DFT results

tetragonal AgO (No. 131)
functional: DFT-r2SCAN
density of states within about 0.2 eV of the Fermi energy: 0.436 states/eV per atom
Fermi velocity averaged over the Fermi surface: 3.579 10⁵ m/s

monoclinic AgAsBr4 (No. 10), at 1 GPa
functional: DFT-PBE
atomic volume: 28.6 Å³/atom

WMoTe4, sheet
functional: PW91
remark: doubtful
effective mass of electrons: 0.51 m0

cubic Ba3WSe6 (No. 225)
functional: vdW-DF
atomic volume: 35.3 Å³/atom